Computed values

1. Ti3Fe2Ag (space group P4/mmm): PBEsol near-Fermi-level density of states (DOS, window half-width ≈ 0.2 eV) 0.709 states/eV per atom, Voigt–Reuss–Hill shear modulus 67.13 GPa, isotropic Young's modulus in the Voigt–Reuss–Hill (VRH) scheme 177.1 GPa, C11 312.0 GPa, C12 80.85 GPa, C13 118.8 GPa
2. tetragonal ZnAg₄Sc₅ (space group No. 123), under uniaxial strain of -1.5% in the [110] direction: HSE06 near-Fermi-level density of states (DOS, window half-width ≈ 0.2 eV) 0.579 states/eV per atom, axial stress under uniaxial loading (tensile positive) -1.333 GPa
3. CeMg2Si2-type Pd₂BaAs₂, pressurized to 3 GPa: LAK near-Fermi-level density of states (DOS, window half-width ≈ 0.2 eV) 0.304 states/eV per atom
4. cubic NbC, shear strain of +3.38% between the [110] and [001] directions: MS2 (remark: doubtful: the differences between the cells may be largely numerical noise or rounding) near-Fermi-level density of states (DOS, window half-width ≈ 0.2 eV) 0.352 states/eV per atom, average band velocity magnitude at EF 8.275 10⁵ m/s
5. rhombohedral ordered ScP₀.₈Sb₀.₂ (space group No. 166), keeping the Y₅P₄Sb lattice: HSE06 near-Fermi-level density of states (DOS, window half-width ≈ 0.2 eV) 0.140 states/eV per atom
6. Cd2Zn3Ga3 (space group R32): r²SCAN near-Fermi-level density of states (DOS, window half-width ≈ 0.2 eV) 0.326 states/eV per atom
7. rhombohedral Si₅CSn₄ (space group No. 160), under biaxial strain of +0.5% in the (112̄0) plane: optPBE-vdW near-Fermi-level density of states (DOS, window half-width ≈ 0.2 eV) 0.079 states/eV per atom
8. tetragonal InZn₂MnN (space group No. 123): r²SCAN near-Fermi-level density of states (DOS, window half-width ≈ 0.2 eV) 0.368 states/eV per atom, spin polarization near EF 5.24 %, largest on-site spin moment 3.817 Bohr magnetons
9. orthorhombic ordered Hf₀.₁₂₅Zr₀.₈₇₅ (space group No. 71), under biaxial strain of -1.2% in the (100) plane: SCAN+rVV10 near-Fermi-level density of states (DOS, window half-width ≈ 0.2 eV) 0.989 states/eV per atom
10. tetragonal AgIr₅ (space group No. 123): optPBE-vdW near-Fermi-level density of states (DOS, window half-width ≈ 0.2 eV) 0.984 states/eV per atom, Voigt–Reuss–Hill shear modulus 128.0 GPa, isotropic Young's modulus in the Voigt–Reuss–Hill (VRH) scheme 328.4 GPa, C11 507.1 GPa, C12 131.1 GPa, C13 167.8 GPa
11. hexagonal SnCuHf (space group No. 194): r2SCAN-L near-Fermi-level density of states (DOS, window half-width ≈ 0.2 eV) 0.350 states/eV per atom
12. HfCdMg2 (space group P4/mmm), on the lattice of TiCdMg2: HSE06 near-Fermi-level density of states (DOS, window half-width ≈ 0.2 eV) 0.444 states/eV per atom, average band velocity magnitude at EF 6.173 10⁵ m/s, Voigt–Reuss–Hill shear modulus 26.72 GPa, isotropic Young's modulus in the Voigt–Reuss–Hill (VRH) scheme 72.91 GPa, C11 110.9 GPa, C12 110.5 GPa
13. tetragonal PbCo₄Sc₅ (space group No. 123): LDA (VWN) near-Fermi-level density of states (DOS, window half-width ≈ 0.2 eV) 0.591 states/eV per atom, largest on-site spin moment 0.000 Bohr magnetons
14. NiAs-type TiTe (space group No. 194), pressurized to 1.5 GPa: r2SCAN+D3(BJ)-ATM near-Fermi-level density of states (DOS, window half-width ≈ 0.2 eV) 0.670 states/eV per atom, average band velocity magnitude at EF 2.157 10⁵ m/s
15. tetragonal Ga₅CoDy (space group No. 123): PBEsol+SOC near-Fermi-level density of states (DOS, window half-width ≈ 0.2 eV) 1.022 states/eV per atom, largest on-site spin moment 4.548 Bohr magnetons, largest orbital moment magnitude on any atom 2.487 Bohr magnetons
16. rhombohedral AuSrO₂ (space group No. 166): r2SCAN+rVV10 near-Fermi-level density of states (DOS, window half-width ≈ 0.2 eV) 1.534 states/eV per atom, average band velocity magnitude at EF 1.355 10⁵ m/s
17. Hf3CoNi2Si3 (space group P3m1), +4.5% uniaxial strain along [0001]: MS1 near-Fermi-level density of states (DOS, window half-width ≈ 0.2 eV) 0.613 states/eV per atom
18. orthorhombic AgNb₅ (space group No. 65), under uniaxial strain of +0.8% in the [001] direction: PBEsol near-Fermi-level density of states (DOS, window half-width ≈ 0.2 eV) 0.932 states/eV per atom, strain energy per atom 0.550 meV per atom, axial stress under uniaxial loading (tensile positive) 1.179 GPa
19. rock-salt ZrC (space group Fm-3m): PBEsol near-Fermi-level density of states (DOS, window half-width ≈ 0.2 eV) 0.153 states/eV per atom, average band velocity magnitude at EF 5.578 10⁵ m/s, Voigt–Reuss–Hill shear modulus 171.5 GPa, isotropic Young's modulus in the Voigt–Reuss–Hill (VRH) scheme 414.3 GPa, C11 499.5 GPa, C12 105.2 GPa [experimental value: shear modulus = 172 GPa (single crystal, 298 K), Young's modulus = 407 GPa (single crystal), C11 = 472 GPa (cubic, single crystal, 298 K), C12 = 98.7 GPa (single crystal, 298 K, carbon-deficient, ZrC0.89 to ZrC0.94)]
20. rhombohedral Bi₂NiCu₂Ag₃ (space group No. 160): r²SCAN near-Fermi-level density of states (DOS, window half-width ≈ 0.2 eV) 0.307 states/eV per atom
21. tetragonal Ag₂LaSi₂ (space group No. 139): PBEsol near-Fermi-level density of states (DOS, window half-width ≈ 0.2 eV) 0.258 states/eV per atom
22. hexagonal NiZr₂SbP (space group No. 194), keeping the Zr₂NiAsP lattice: BLYP (remark: doubtful) near-Fermi-level density of states (DOS, window half-width ≈ 0.2 eV) 0.385 states/eV per atom
23. trigonal Ti₃Pt₂Si₄ (space group No. 156): PBEsol near-Fermi-level density of states (DOS, window half-width ≈ 0.2 eV) 0.851 states/eV per atom
24. hexagonal Sn₈Ir (space group No. 189): AM05 near-Fermi-level density of states (DOS, window half-width ≈ 0.2 eV) 0.479 states/eV per atom